Relaxed structures from a DFT study of Re on Ta's site in TaC (Fm-3m)

They can include metastable forms and reference structures, such as a clean host or a free molecule. Learned potentials proposed many of the starting structures, and made any amorphous part.

A periodic cell (C64ReTa63), relaxed in PBEsol:
128
Lattice="0 8.8778 8.8778 8.8778 0 8.8778 8.8778 8.8778 0" pbc="T T T"
Re 0.011 0.152 0.15
C 2.215 2.217 2.215
C 4.434 4.438 2.218
Ta 6.649 4.436 2.218
C 6.659 6.662 2.216
Ta 6.69 8.879 2.188
Ta 11.056 8.88 2.186
C 8.873 8.856 2.271
C 4.433 2.22 4.436
Ta 6.648 2.22 4.434
C 2.217 4.438 4.436
Ta 4.437 4.436 4.434
C 6.656 4.44 4.438
Ta 8.875 4.447 4.445
C 4.437 6.659 4.437
Ta 6.663 6.662 4.438
C 8.876 6.658 4.433
Ta 11.088 6.661 4.438
C 6.654 8.878 4.43
C 11.098 8.878 4.43
Ta 6.655 11.093 4.437
C 8.876 11.1 4.428
Ta 11.096 11.093 4.437
Ta 4.428 8.883 4.454
Ta 8.875 8.867 4.455
Ta 13.325 8.883 4.455
C 6.659 2.217 6.659
C 4.437 4.439 6.657
Ta 6.662 4.44 6.66
C 8.876 4.435 6.657
Ta 11.089 4.44 6.66
C 2.216 6.66 6.657
Ta 4.438 6.66 6.658
C 6.656 6.657 6.655
Ta 8.875 6.662 6.661
C 11.095 6.657 6.655
Ta 13.312 6.661 6.659
C 4.431 8.879 6.66
Ta 6.643 8.877 6.663
C 8.877 8.887 6.651
Ta 11.11 8.877 6.663
C 13.319 8.879 6.66
Ta 4.438 11.096 6.661
C 6.656 11.097 6.656
Ta 8.875 11.109 6.66
C 11.094 11.096 6.656
Ta 13.314 11.096 6.661
Ta 6.663 13.313 6.659
C 8.875 13.318 6.664
Ta 11.088 13.313 6.659
Ta 6.691 2.19 8.877
Ta 11.055 2.188 8.878
C 8.873 2.273 8.854
C 6.654 4.432 8.877
C 11.098 4.432 8.877
Ta 4.427 4.456 8.881
Ta 8.875 4.456 8.865
Ta 13.326 4.457 8.881
C 4.431 6.662 8.877
Ta 6.642 6.665 8.875
C 8.877 6.652 8.886
Ta 11.111 6.665 8.876
C 13.32 6.662 8.877
C 2.2 8.864 8.861
Ta 4.466 8.864 8.863
C 6.659 8.888 8.887
Ta 8.872 8.865 8.862
C 11.09 8.889 8.887
Ta 13.286 8.864 8.862
C 15.562 8.865 8.863
C 4.419 11.096 8.877
Ta 6.654 11.113 8.876
C 8.877 11.089 8.886
Ta 11.1 11.114 8.875
C 13.332 11.095 8.878
C 6.664 13.319 8.877
Ta 8.875 13.294 8.864
C 11.087 13.321 8.877
Ta 6.653 15.527 8.876
Ta 11.095 15.527 8.877
C 8.875 15.601 8.872
Ta 8.876 2.187 11.063
Ta 6.655 4.439 11.091
C 8.876 4.429 11.098
Ta 11.095 4.439 11.091
Ta 4.438 6.662 11.094
C 6.656 6.658 11.094
Ta 8.875 6.662 11.107
C 11.094 6.658 11.094
Ta 13.314 6.662 11.095
C 4.419 8.879 11.094
Ta 6.653 8.878 11.111
C 8.877 8.888 11.086
Ta 11.101 8.878 11.112
C 13.332 8.879 11.093
Ta 4.438 11.094 11.092
C 6.659 11.094 11.092
Ta 8.875 11.116 11.115
C 11.092 11.094 11.092
Ta 13.312 11.095 11.093
C 15.537 11.095 11.093
C 8.876 13.325 11.09
Ta 11.103 13.314 11.097
C 13.317 13.317 11.096
Ta 8.876 15.525 11.079
C 11.092 15.54 11.093
Ta 8.876 4.463 13.338
Ta 6.663 6.661 13.311
C 8.876 6.666 13.316
Ta 11.088 6.661 13.311
C 6.664 8.879 13.317
Ta 8.875 8.865 13.291
C 11.087 8.879 13.318
C 8.876 11.091 13.322
Ta 11.104 11.099 13.312
C 13.318 11.098 13.315
C 11.095 13.318 13.316
Ta 13.315 13.313 13.312
C 15.534 13.316 13.314
C 13.314 15.537 13.315
Ta 8.876 6.656 15.532
Ta 6.654 8.879 15.524
Ta 11.094 8.879 15.524
Ta 8.876 11.081 15.522
C 11.092 11.095 15.538
C 13.314 13.317 15.535
C 15.535 15.537 15.535
C 8.875 8.874 15.598
